r2SCAN+rVV10 predicts that an isolated TiO2(101) slab of 6 cation layers cleaved from bulk anatase (I41/amd) (2×1, no adsorbates, 2 Dy_Ti + 1 V_O / 39 Å², dopants in the outermost cation layer) (remark: not checked against measurements) has a mean bond-vector displacement upon doping in cation plane 1 from the face nearest the dopants of 0.86 Å, a mean bond-vector displacement upon doping in cation plane 2 from the face nearest the dopants of 0.16 Å, a mean bond-vector displacement upon doping in cation plane 3 from the face nearest the dopants of 0.06 Å, a mean bond-vector displacement upon doping in cation plane 4 from the face nearest the dopants of 0.03 Å, a mean bond-vector displacement upon doping in cation plane 5 from the face nearest the dopants of 0.01 Å and a mean bond-vector displacement upon doping in cation plane 6 from the face nearest the dopants of 0.01 Å.
r2SCAN+rVV10 gives a free-standing (111) slab of polar orthorhombic (Pca21) HfO2 with 6 cation layers (polar axis c, with 1 × (OH⁻ added on the positive face and H⁺ added on the negative face), doped with 1 Al for Hf and 1 interstitial H per 45 Å² cell, dopants in the middle layers) (remark: not checked against measurements) a layer-resolved mean bond-vector change on doping, cation layer 1 from the positive polar surface of 0.02 Å, a layer-resolved mean bond-vector change on doping, cation layer 2 from the positive polar surface of 0.03 Å, a layer-resolved mean bond-vector change on doping, cation layer 3 from the positive polar surface of 0.11 Å, a layer-resolved mean bond-vector change on doping, cation layer 4 from the positive polar surface of 0.23 Å, a layer-resolved mean bond-vector change on doping, cation layer 5 from the positive polar surface of 0.06 Å and a layer-resolved mean bond-vector change on doping, cation layer 6 from the positive polar surface of 0.01 Å.